With r2SCAN meta-GGA, we obtain for K2GeCl6 (I4/m) an effective mass of electrons of 0.55 m_0.
Calculations on Pb7Se2Te5 (C2/m) with rVV10 (remark: doubtful) yield an effective mass of electrons of 0.12 m_0.